DFT results

Na2MgSi5O12 clinopyroxene, antisite silicon on the magnesium sublattice / DFT-HSE06 (remark: further charges may be stable) / (+2/+1) thermodynamic transition level above the valence band edge 4.32 eV / (+2/+1) thermodynamic transition level below the conduction band edge 2.69 eV / (+1/0) thermodynamic transition level above the valence band edge 4.64 eV / (+1/0) thermodynamic transition level below the conduction band edge 2.36 eV
(11-20) BaTaSe3 surface (P6_3/mmc, hexagonal), outermost layer Se, subsurface BaTaSe / r2SCAN+rVV10 / azimuthally averaged tensile surface stress 0.1 N/m
Ba3(BO3)As (P6_3/mmc, hexagonal), substitutional silicon on the boron site, at the chemical potential limit most favorable to the defect / r2SCAN with HSE06 band edges / ΔEf(q = +1) with the Fermi energy at the VBM 1.09 eV / ΔEf(q = 0) with the Fermi energy at the VBM 1.60 eV / ΔEf(q = -1) with the Fermi energy at the VBM 2.77 eV
(010) IrF4 surface (Fdd2, orthorhombic), outermost layer half a layer of F, subsurface half a layer of F and Ir / DFT-r2SCAN / F surface-atom displacement along the outward normal, referenced to the slab center -0.75 angstrom
NdBr3 (Cmcm) / DFT-HSE06 (remark: 4f levels left out) / computed band gap energy Eg of the free-standing monolayer 4.06 eV
(100) TiAuIn surface (F-43m, cubic), outermost layer TiIn, subsurface Au, from the bulk band edges / DFT-HSE06 / CBM depth below vacuum 4.0 eV
ZrS3 (Cmcm, orthorhombic), neutral missing zirconium atom, Zr-rich growth conditions / r2SCAN+rVV10 (remark: ends as S on Zr's site beside a vacancy of S) / ΔEf 8.0 eV
(010) C10H18MnN2O8 surface (P2_1/c, monoclinic), outermost layer 2 H (out of 3 H), subsurface CH (out of CH2O), H, HN, CH, HO (out of CH2O), CO, H (out of 3 H) and CO2, from the bulk band edges / DFT-HSE06 / valence band maximum below the vacuum level 4.9 eV